Computed values

r²SCAN+rVV10 gives a Si atom (bonded to 4 F) of intact adsorbed SiF4 on fluorinated monoclinic HfO2(-111), with 18.3 F per nm² (coverage 0.76 per nm²) (remark: the surface is metastable, as it has a lower form) a smallest bonded Si–F distance of 1.55 angstrom, a longest Si–F bond of 1.59 angstrom and a z coordinate relative to the highest non-hydrogen atom of the slab without adsorbate of 1.6 angstrom.